At the HISS + transition-state theory with a kT/h prefactor level, a regular Al-O bond near the interface of Al2SiO5 on GaN(0001) (1.4 Å into the amorphous Al2SiO5 from interface 1, the Ga face, (0001), of GaN against Al2SiO5, total charge 0, reaction: among the atoms of Al-O + HF, a step that breaks O-H, O-Al, O-Al, Al-F, Al-O and Al-F and forms O-H, Al-O, Al-F and Al-O) (remark: one path at one site in one model; a more direct path may be much lower; an end point may not be fully relaxed; more than one step, with one saddle converged; not checked against measurements) shows a log10 of the zero-point-corrected forward rate per second (at 125 °C) of -0.9 and a log10 of the zero-point-corrected forward rate per second (at 400 °C) of 5.0.